DFT-r2SCAN run on Pd2MgCa2 (space group Immm, No. 71), neutral point defect V_Pd, Pd-rich finished: formation energy = 1.94 eV